First-principles data

1. tetragonal MnFeNi2 (I-4m2), under uniaxial strain of +0.75% in the [100] direction: GGA-PBEsol (remark: not the ground state; doubtful: the cells may be in different spin or electronic states, so their differences needn't come from the stated change) average DOS within approximately ±0.2 eV of the Fermi level 0.949 states/eV per atom, mean Fermi speed 2.381 10⁵ m/s, spin polarization near EF -20.73 %, maximum local spin moment 3.035 μ_B, E(ε) − E(0) 5.146 meV per atom, tension-positive uniaxial stress 0.169 GPa
2. trigonal MgHg2STe2 (P3m1): r2SCAN meta-GGA (remark: without LO-TO splitting) top zone-centre optical mode 352 cm^-1